## tantalum(III) nitride (P-62m, hexagonal), interstitial O (O_{i}) diffusion, oxygen substitutes for and ejects a lattice nitrogen atom during migration, along [001], where diffusion is fastest, exposed to H2O and H2 at 1 bar each, hypothetical dilute solid solution with no compound formed
r2SCAN + harmonic transition-state theory results
remark: not checked against measurements; a lower path may have been missed
log₁₀[Φ/(atoms m⁻¹ s⁻¹)] at 100 °C: -45.9
log₁₀[Φ/(atoms m⁻¹ s⁻¹)] at 400 °C: -16.1
log₁₀[Φ/(atoms m⁻¹ s⁻¹)] at 800 °C: -2.2

## nickel monoaluminide (Pm-3m, cubic), interstitial N (N_{i}) diffusion, exposed to NH3 and H2 at 1 bar each, extrapolated from infinite dilution, ignoring compound formation
r2SCAN + harmonic transition-state theory results
remark: not checked against measurements
log₁₀[Φ/(atoms m⁻¹ s⁻¹)] at 100 °C: -12.1
log₁₀[Φ/(atoms m⁻¹ s⁻¹)] at 400 °C: 3.9
log₁₀[Φ/(atoms m⁻¹ s⁻¹)] at 800 °C: 11.5

## IrAl (Pm-3m), N migration by the interstitial mechanism, under 1 bar each of NH3 and H2, as if the solution stayed dilute and no compound formed
PBEsol + harmonic transition-state theory on rescaled r2SCAN geometries and vibrations results
remark: not checked against measurements; the real crystal is probably full of vacancies, unlike this ideal one
log₁₀[Φ/(atoms m⁻¹ s⁻¹)] at 100 °C: -35.8
log₁₀[Φ/(atoms m⁻¹ s⁻¹)] at 400 °C: -9.1
log₁₀[Φ/(atoms m⁻¹ s⁻¹)] at 800 °C: 3.5

## Rh (rhodium) (Fm-3m), migration of the I interstitial, migrating iodine ejects and replaces a lattice rhodium atom, exposed to I2 at 1 bar, for a hypothetical dilute solution that forms no compound
RPBE + harmonic transition-state theory on rescaled r2SCAN geometries and vibrations results
remark: not checked against measurements; the small cell strains the interstitial, raising its energy; the small cell strains the saddle, raising its energy; one saddle of the network is mostly a move of host atoms, with an assumed prefactor; the barrier differs much at the rougher settings that chose the path
log₁₀[Φ/(atoms m⁻¹ s⁻¹)] at 100 °C: -100.4
log₁₀[Φ/(atoms m⁻¹ s⁻¹)] at 400 °C: -47.6
log₁₀[Φ/(atoms m⁻¹ s⁻¹)] at 800 °C: -23.1

## titanium disilicide (Fddd, orthorhombic), interstitial S (S_{i}) diffusion, in its equilibrium configuration S kicks out a host Si and occupies its site, along the fastest diffusion direction [001] (a shortest, c longest), H2S and H2 partial pressures of 1 bar each, assuming a dilute solution and no compound formation
PBEsol + harmonic transition-state theory on rescaled r2SCAN geometries and vibrations results
remark: not checked against measurements
log₁₀[Φ/(atoms m⁻¹ s⁻¹)] at 100 °C: -26.5
log₁₀[Φ/(atoms m⁻¹ s⁻¹)] at 400 °C: -5.7
log₁₀[Φ/(atoms m⁻¹ s⁻¹)] at 800 °C: 4.0

## nickel (Fm-3m, cubic), interstitial N (N_{i}) diffusion, ferromagnetic, NH3 and H2 partial pressures of 1 bar each, assuming a dilute solution and no compound formation
r2SCAN + harmonic transition-state theory on rescaled RPBE geometries and vibrations results
remark: the same calculation in RPBE missed its lab check on diffusivities; this functional tends to overestimate metals' moments
log₁₀[Φ/(atoms m⁻¹ s⁻¹)] at 100 °C: -18.3
log₁₀[Φ/(atoms m⁻¹ s⁻¹)] at 400 °C: 0.6
log₁₀[Φ/(atoms m⁻¹ s⁻¹)] at 800 °C: 9.5

## Ni2Al3 (P-3m1), O migration by the interstitial mechanism, in the fastest direction, within the (001) plane, under 1 bar each of H2O and H2, as if the solution stayed dilute and no compound formed
RPBE + harmonic transition-state theory on rescaled r2SCAN geometries and vibrations results
remark: not checked against measurements; a lower path may have been missed; reaching this path from the most stable site may cost more
log₁₀[Φ/(atoms m⁻¹ s⁻¹)] at 100 °C: 7.8
log₁₀[Φ/(atoms m⁻¹ s⁻¹)] at 400 °C: 13.2

## Au (Fm-3m), O migration by the interstitial mechanism, under 1 bar of O2, as if the solution stayed dilute and no compound formed
PBEsol + harmonic transition-state theory on rescaled r2SCAN geometries and vibrations results
remark: the same calculation in r2SCAN missed its lab check on diffusivities
log₁₀[Φ/(atoms m⁻¹ s⁻¹)] at 100 °C: -7.6
log₁₀[Φ/(atoms m⁻¹ s⁻¹)] at 400 °C: 3.9
log₁₀[Φ/(atoms m⁻¹ s⁻¹)] at 800 °C: 9.4

## iridium (Fm-3m, cubic), interstitial Cl (Cl_{i}) diffusion, at 1 bar Cl2, assuming a dilute solution and no compound formation
r2SCAN + harmonic transition-state theory results
remark: not checked against measurements; the small cell strains the interstitial, raising its energy; the small cell strains the saddle, raising its energy
log₁₀[Φ/(atoms m⁻¹ s⁻¹)] at 100 °C: -123.1
log₁₀[Φ/(atoms m⁻¹ s⁻¹)] at 400 °C: -60.5
log₁₀[Φ/(atoms m⁻¹ s⁻¹)] at 800 °C: -31.4

## RuSi (Pm-3m), F migration by the interstitial mechanism, under 1 bar each of HF and H2, as if the solution stayed dilute and no compound formed
PBEsol + harmonic transition-state theory on rescaled r2SCAN geometries and vibrations results
remark: not checked against measurements
log₁₀[Φ/(atoms m⁻¹ s⁻¹)] at 100 °C: -61.6
log₁₀[Φ/(atoms m⁻¹ s⁻¹)] at 400 °C: -26.2
log₁₀[Φ/(atoms m⁻¹ s⁻¹)] at 800 °C: -9.6

## elemental ruthenium (P63/mmc, hexagonal), interstitial C (C_{i}) diffusion, CH4/H2 atmosphere with 1 bar of each gas, along the fastest direction [001], extrapolated from the dilute regime assuming no compound forms
RPBE + harmonic transition-state theory on rescaled r2SCAN geometries and vibrations results
remark: the same calculation in r2SCAN missed its lab check on diffusivities
log₁₀[Φ/(atoms m⁻¹ s⁻¹)] at 100 °C: -25.3
log₁₀[Φ/(atoms m⁻¹ s⁻¹)] at 400 °C: -1.6
log₁₀[Φ/(atoms m⁻¹ s⁻¹)] at 800 °C: 9.6

## Pd2Si (P-62m), N migration by the interstitial mechanism, in the fastest direction, along [001], under 1 bar each of NH3 and H2, as if the solution stayed dilute and no compound formed
PBEsol + harmonic transition-state theory on rescaled r2SCAN geometries and vibrations results
remark: not checked against measurements; one saddle of the network is mostly a move of host atoms, with an assumed prefactor
log₁₀[Φ/(atoms m⁻¹ s⁻¹)] at 100 °C: -30.4
log₁₀[Φ/(atoms m⁻¹ s⁻¹)] at 400 °C: -6.5
log₁₀[Φ/(atoms m⁻¹ s⁻¹)] at 800 °C: 4.8